Calculated properties

crystal & space group & case & functional & remark & result \\
\hline
monoclinic YLuSi2 & No. 6 & - & HSE06 hybrid DFT & - & isotropic aggregate VS 3.401 km s⁻¹; ΘD (elastic) 406.1 K \\
tetragonal Pd9Sn2Bi & No. 123 & Cd-for-Sn substitution, 12.5% Cd-doped & TM & - & DOS within ~0.4 eV of EF 0.328 states/eV per atom \\
hexagonal lithium nitride & No. 191 & O-for-N substitution, site fraction 1/8 & DFT (PBEsol) & doubtful: the moment doesn't fit the electron count, so bands are partly filled on this k-mesh & total spin moment ms of the cell 0.704 Bohr magnetons; largest local spin magnetic moment μ_spin 0.007 Bohr magnetons \\
cubic Rb2CaZnF6 & No. 225 & S-for-F substitution, site fraction 1/24 & r2SCAN meta-GGA & - & ΔE_sub 6.24 eV \\
monoclinic Sc4GeAs2Se & No. 10 & Ti-for-Sc substitution (next to 3 As, 1 Ge and 2 Se), 25% Ti-doped & DFT (PBEsol) & - & DOS within ~0.4 eV of EF 0.380 states/eV per atom \\
orthorhombic MgH2OCl2 & No. 62 & Se-for-Cl substitution (4-fold site), 6.25% Se-doped & v2-sregTM & - & total spin moment ms of the cell 1.025 Bohr magnetons; largest local spin magnetic moment μ_spin 0.517 Bohr magnetons \\
Co4Se3S5 & R3 & - & SevenNet-0 (machine-learned potential) & - & Hill shear modulus 49.93 GPa; Hill-averaged Young's modulus 129.8 GPa; maximum zone-centre vibrational frequency of the computational cell 307.3 1/cm; formation energy referenced to the Pa-3 phases of CoS2 and CoSe2 21.12 meV/atom; VRH Poisson's ratio 0.300; longitudinal wave velocity of the polycrystalline aggregate 5.437 km s⁻¹ \\
Yb7Au3 & P63mc & neutral Yb interstitial, 40-atom cell & DFT (PBEsol) & doubtful: the average over energy may be far from the value at the Fermi level itself, and can even change the other way & DOS within ~0.4 eV of EF 5.652 states/eV per atom \\